Calculated properties

hydroxylated monoclinic ZrO2(-111) surface (4.5 bridging OH/nm²), surface Zr atom (bonded to 6 O, and to O of the adsorbate; 1.5 Å below the adsorbate-free surface's top heavy atom; one of 2 alike) beside reacted hexafluoroacetylacetone (enol) (split into C5HF6O2 (on Zr) and H (on O)), coverage 0.75 per nm² by PBEsol ΔSCF on r²SCAN+rVV10 geometries (remark: its lab check passed, but had no case like this; its calibration, in a metal, may not carry over; other products may be lower; less sure for a transition metal in a compound) -> Zr 3d5/2 binding energy (referenced to the vacuum level of the adsorbate-free surface, calibrated to one measured line) 185.87 eV